DFT results

zinc monoxide, copper atom occupying a zinc lattice site / HSE06 / ZPL of the conduction-band-to-defect transition (initial charge state +1) 2.34 eV / relaxation energy for electron capture in charge state +1 0.66 eV / average phonon energy ⟨ħω⟩ for electron trapping at a defect of charge +1 67 meV / lower-bound estimate of the Huang–Rhys parameter S for electron trapping in charge state +1 9.8 / classical barrier for electron capture by multiphonon emission at a center of charge +1 1.06 eV / free-to-bound emission peak (radiative electron capture, initial q = +1) 1.68 eV
TbCuS₂(102) slab [P2₁/c, #14], top layer Cu, then Tb / r²SCAN / shift of the outer Cu atoms toward the vacuum, relative to the slab midplane -0.81 Å
Ti₅AlSb₂(101) slab [I4/mcm, #140], top layer Ti, then Sb / r²SCAN / vacuum work function 3.86 eV
LaYTe₃ [Cmcm, #63], magnesium atom occupying a lanthanum lattice site / HSE06 / acceptor ionization energy (0/1−) 0.02 eV / acceptor level (0/1−) below E_c 0.55 eV
Rb₄Zr₆CCl₁₈(010) slab [C2/m, #12], top layer Cl, then 2 Cl / r2SCAN+rVV10 / average surface stress (f_xx + f_yy)/2 (positive in tension) 0.1 N/m
Bi₂GeTe₄ [R3̄m, #166], missing bismuth atom / r2SCAN+rVV10 with HSE06 band edges (remark: further charges may be stable) / transition level (3+/3−) above E_v 0.15 eV / transition level (3+/3−) below E_c 0.86 eV
ZrNb₃(PO₄)₆(101̄4) slab [R3, #146], top layer O, then 3 O and, on the other side, top layer 2 O, then 2 P / r²SCAN / mean surface excess energy per unit area 0.98 J/m^2 / mean tensile surface stress averaged over in-plane directions 0.0 N/m
rutile-type cobaltous fluoride(110) slab, top layer F, then Co₂F₂, from the bulk band edges / HSE06 / ionization energy 8.09 eV
LaNiZn(101̄0) slab [P6̄2m, #189], top layer La, then Ni / r²SCAN / average surface stress (f_xx + f_yy)/2 (positive in tension) 0.7 N/m
Pb₂PdBr₆(001) slab [P2₁/c, #14], top layer Br, then Br and Pb / r2SCAN+rVV10 / surface energy 0.27 J/m^2
cotunnite HfO2 [Pnma], Nb on Hf's site / r2SCAN with HSE06 band edges (remark: further charges may be stable) / full width at half maximum of the emission band at 300 K for hole capture at charge 0 0.62 eV
SrCuO₂(O₂) [P1̄, #2], (001)-oriented surface, top layer O, then O and SrO, from the bulk band edges / r²SCAN / ionization energy 5.20 eV
YPS [Pnma, #62], missing sulfur atom, Wyckoff site 4c, atomic coordinates 0.49, 0.25, 0.69 / r2SCAN with HSE06 band edges (remark: further charges may be stable) / double donor level (2+/1+) above E_v 0.76 eV / double donor level (2+/1+) below E_c 0.15 eV
GdNb₀.₇₅Ta₀.₂₅O₄ [C2/c, #15], chemically disordered alloy / r²SCAN / mean nearest-neighbor Ta–O bond distance 1.89 Å / mean nearest-neighbor Nb–O bond distance 1.89 Å
ScPd₂Sn₀.₅Al₀.₅ [Fm3̄m, #225], chemically disordered alloy / r²SCAN / mean nearest-neighbor Pd–Sn bond distance 2.86 Å / mean nearest-neighbor Pd–Al bond distance 2.73 Å
Y5ScN6 [C2/m], Mg on Y's site, site 4g at 0 0.34 0 / r2SCAN with HSE06 band edges / acceptor ionization energy (0/1−) 0.00 eV / acceptor level (0/1−) below E_c 1.07 eV
BaCa₂Si₃O₉(010) slab [P1̄, #2], top layer O (out of SiO), then BaO, Si (out of SiO) and O, from the bulk band edges / r²SCAN / ionization energy 6.70 eV
HfZrO4 [Pc], Mg on Hf's site next to Y on Hf's site, an ordered alloy / HSE06 (remark: Mg_Hf–Y_Hf can rearrange into a lower defect) / net magnetic moment of the defect with charge 0 1 Bohr magnetons / net magnetic moment of the defect with charge -1 0 Bohr magnetons
Y3ScO6 [Ia-3], interstitial H / r2SCAN with HSE06 band edges (remark: further charges may be stable) / transition level (1+/1−) above E_v 3.43 eV / transition level (1+/1−) below E_c 1.94 eV
YCuIn(101̄0) slab [P6̄2m, #189], top layer In, then Cu and, on the other side, top layer YCuIn, then In / r²SCAN / mean surface excess energy per unit area 1.40 J/m^2 / mean tensile surface stress averaged over in-plane directions 0.9 N/m
Ca₃CrN₃(001) slab [Cmcm, #63], top layer Ca₃CrN₃, then Ca₃CrN₃, from the bulk band edges / r²SCAN / EA 2.67 eV
dizinc stannate [Cmmm, #65], tin-on-zinc antisite defect, growth conditions giving the lowest defect formation energy / r2SCAN with HSE06 band edges (remark: further charges may be stable) / defect formation energy with E_F halfway between the VBM and CBM -1.04 eV
Cu₀.₀₆₂Ga₀.₉₃₈N [P6₃mc, #186], chemically disordered alloy / HSE06 / theoretical bandgap energy 0.88 eV
MnInGaS₄ [R3m, #160] / r2SCAN+rVV10 / vacuum level difference between the two sides of the monolayer 2.32 eV / layer thickness between outermost atomic planes 9.17 Å / interlayer distance in the bulk crystal 12.07 Å / shortest interlayer contact 3.60 Å
Y5Sb3 [P63/mcm], (0001) surface, ending in half a plane of Y over Y3Sb3 / r2SCAN+rVV10 / vacuum work function 2.76 eV
Zn₄OS₃(100) slab [P4̄3m, #215], top layer half a layer of Zn, then 2 S, from the bulk band edges / HSE06 / EA 3.90 eV
NbNiAs(100) slab [Pnma, #62], top layer Nb, then Ni / r²SCAN / average surface stress (f_xx + f_yy)/2 (positive in tension) -0.1 N/m
C-type yttrium sesquioxide, native oxygen interstitial / r2SCAN with HSE06 band edges / no. of unpaired electrons for defect charge +1 1 / no. of unpaired electrons for defect charge 0 0.00 / no. of unpaired electrons for defect charge -2 0.00
alpha-Si3N4 [P31c], (0001) surface, ending in 3 N over Si3N, from the bulk band edges / r²SCAN / EA 1.54 eV [experiment: Si3N4 (amorphous): electron affinity = 2.1 eV]
CuRhSiS₄(110) slab [Imma, #74], top layer half a layer of Cu, then 2 S, from the bulk band edges / HSE06 / ionization energy 6.06 eV
zinc orthosilicate-II, missing zinc atom / HSE06 / double acceptor level (1−/2−) above E_v 1.55 eV / double acceptor level (1−/2−) below E_c 3.18 eV
SbO(AsO₄) [P2₁2₁2₁, #19], (010)-oriented surface, top layer O, then OAs, half a layer of O, O, Sb, O and O, from the bulk band edges / r²SCAN / ionization energy 11.50 eV